Q: What does GGA-PBEsol give for a CdZn$_{4}$S$_{5}$(11$\bar{2}$0) slab (space group No. 160) (3.8 Å thin film)?
A: The surface energy is 0.37 J/m2.

Task: estimate the GGA-PBEsol result for Mo substituting for Ta in BTaO4 (space group I41/amd) (1 in 6) (remark: doubtful).
Answer: largest spin moment on one atom 0.766 μB

Task: estimate the LDA result for Ba$_{4}$CdSnAs$_{4}$ (space group No. 8).
Answer: computed band gap 0.00 eV

Q: What does HSE06 give for the (100) surface of In5As3Sb2 (space group I-4m2) (8.9 Å film)?
A: The electron affinity is 3.77 eV.

Q: What does GGA-PBEsol give for F at the O position (next to 2 W) in WO$_{3}$ (space group No. 63) (doped with 8.33% fluorine) (remark: doubtful)?
A: The net spin moment of the cell is 0.022 μB and the largest spin moment on one atom is 0.005 μB.

Task: estimate the GGA-PBEsol result for the (100) surface of MnP-type NiSi (space group Pnma) (7.7 Å film).
Answer: density of states within about 0.2 eV of the Fermi level 0.572 states/eV per atom

Task: estimate the GGA-PBE result for a neutral Na vacancy in NaIn2 (space group P6/mmm) (36-atom cell).
Answer: density of states within about 0.4 eV of the Fermi level 0.422 states/eV per atom

Task: estimate the r²SCAN result for a Zr$_{4}$CP$_{4}$(100) slab (space group No. 139) (4.6 Å thin film).
Answer: computed smallest direct gap 0.692 eV